Calculated properties

non-crystalline InGaZnO4 formed by cooling at 270 kelvin per picosecond, O atom (bonded to 1 In and 3 Ga; 3.80 Å from the defect) at interstitial H (charge +1; as a hydroxyl; nearest metals Ga at 2.3 Å, Ga at 2.5 Å, In at 3.2 Å, Ga at 3.4 Å and In at 3.5 Å) by DFT (r2SCAN) (remark: not checked against measurements; a learned potential made the glass; includes a lasting rearrangement of the glass; without the cell's charged background, about 0.2 eV higher per unit of positive charge; with the core hole its sign may differ) → initial-state ΔBE(O 1s) vs. the O mean in the defect-free film 0.45 eV, O 1s BE shift (initial state only, same atom, defective minus pristine) -0.05 eV
a-In–Ga–Zn–O with cation ratio In:Ga:Zn = 2:1:1, O atom (bonded to 1 Ga and 3 Zn; 3.52 Å from the defect) at an O vacancy holding two H (charge 0; as two H on metals; the missing O was bonded to 1 In, 1 Ga and 1 Zn; nearest metals Zn at 1.5 Å, Ga at 2.0 Å, In at 2.2 Å, Ga at 2.8 Å and Zn at 3.7 Å) by DFT (r2SCAN) (remark: not checked against measurements; a learned potential made the glass; with the core hole its sign may differ) → initial-state ΔBE(O 1s) vs. the O mean in the defect-free film 0.46 eV, O 1s BE shift (initial state only, same atom, defective minus pristine) -0.04 eV
amorphous In-Ga-Zn oxide (In:Ga:Zn = 3:1:2), O atom (bonded to 1 In, 2 Ga and 1 Zn; 2.96 Å from the defect) at interstitial H (charge +1; as a hydroxyl; nearest metals Zn at 2.3 Å, Zn at 2.3 Å, Zn at 2.5 Å, In at 2.6 Å and In at 2.7 Å) by DFT (r2SCAN) (remark: not checked against measurements; a learned potential made the glass; without the cell's charged background, about 0.2 eV higher per unit of positive charge; with the core hole its sign may differ) → initial-state ΔBE(O 1s) vs. the O mean in the defect-free film 0.24 eV, O 1s BE shift (initial state only, same atom, defective minus pristine) -0.09 eV
amorphous In-Zn mixed oxide with a molar In-to-Zn ratio of 1:5, O atom (bonded to 1 In and 3 Zn; 3.55 Å from the defect) at interstitial H (charge -1; as H on metal; nearest metals Zn at 1.7 Å, Zn at 1.7 Å, In at 2.7 Å, In at 3.0 Å and Zn at 3.0 Å) by DFT (r2SCAN) (remark: not checked against measurements; a learned potential made the glass; usually not the lowest form at this charge; without the cell's charged background, about 0.2 eV higher per unit of positive charge; with the core hole its sign may differ) → initial-state ΔBE(O 1s) vs. the O mean in the defect-free film 0.11 eV, O 1s BE shift (initial state only, same atom, defective minus pristine) 0.02 eV